Simulation summary

We ran BEEF-vdW on Zr5Al3C [P63/mcm] (compare: mixture) and found that its E_f (BEEF-vdW) is -0.512 eV atom⁻¹, its BEEF-vdW ensemble spread in E_form is 0.056 eV atom⁻¹, its ensemble uncertainty of the reaction energy for formation from the competing phases is 17 meV atom⁻¹ and its ensemble probability of stability against decomposition into its competing phases is 0.00 %.
When Li2CaO2 [P-3m1] (compare: mixture) is calculated with BEEF-vdW, the E_f (BEEF-vdW) is -2.335 eV atom⁻¹, the BEEF-vdW ensemble spread in E_form is 0.309 eV atom⁻¹, the ensemble uncertainty of the reaction energy for formation from the competing phases is 11 meV atom⁻¹ and the ensemble probability of stability against decomposition into its competing phases is 1 %.
We ran BEEF-vdW on Hf₂ScN₃ [P3̄m1, #164] (compare: mixture) and found that its E_f (BEEF-vdW) is -1.745 eV atom⁻¹, its BEEF-vdW ensemble spread in E_form is 0.236 eV atom⁻¹, its ensemble uncertainty of the reaction energy for formation from the competing phases is 4 meV atom⁻¹ and its ensemble probability of stability against decomposition into its competing phases is 1 %.